Crystal & Case & Theory & Remark & Conversion-step reaction energy (negative = exothermic) [eV] \\
\hline
amorphous SiO₂ at a free-OH density of 1.4 nm⁻² & reaction Si* + WF6(g) → [1 W in Si's place, with 2 F adsorbed]* + SiF4(g) at a top Si atom (originally bonded to 4 O), 1.45 nm² cell & rev-vdW-DF2//r2SCAN+rVV10 & not checked against measurements; a state may be metastable; another Si also takes a fifth neighbour, which the equation doesn't show; one patch of a glass that a learned potential made; the site is in a strained three-membered ring; the surface is metastable, as it has a lower form & -1.79 \\
clean (110) facet of rutile-structured SnO₂ & reaction Sn* + GeCl4(g) → [1 Ge in Sn's place]* + SnCl4(g) at a top Sn atom (originally bonded to 5 O), 1.29 nm² cell & rev-vdW-DF2//r2SCAN+rVV10 & not checked against measurements; sensitive to the slab's thickness & 0.05 \\
clean (110) facet of rutile-structured GeO₂ & reaction Ge* + 2 BCl3(g) → [2 B in Ge's place, with 2 Cl adsorbed]* + GeCl4(g) at a top Ge atom (originally bonded to 5 O), 1.43 nm² cell & HSE06-D3(BJ)//r2SCAN+rVV10 & not checked against measurements; sensitive to the slab's thickness & -2.82 \\
clean (110) facet of rutile-structured TiO₂ & reaction Ti* + SnCl4(g) → [1 Sn in Ti's place]* + TiCl4(g) at a top Ti atom (originally bonded to 5 O), 1.15 nm² cell & HSE06-D3(BJ)//r2SCAN+rVV10 & not checked against measurements; sensitive to the slab's thickness & 1.37 \\
clean (0001)-oriented α-Al₂O₃ slab & reaction Al* + GaCl3(g) → [1 Ga in Al's place]* + AlCl3(g) at a top Al atom (originally bonded to 3 O), 1.37 nm² cell & HSE06-D3(BJ)//r2SCAN+rVV10 & not checked against measurements & 1.19 \\
pristine CaO(100) surface & reaction Ca* + TiF4(g) → [1 Ti in Ca's place, with 2 F adsorbed]* + CaF2(g) at a top Ca atom (originally bonded to 5 O), 1.37 nm² cell & ωB97M-V//r2SCAN+rVV10 & not checked against measurements & -0.05 \\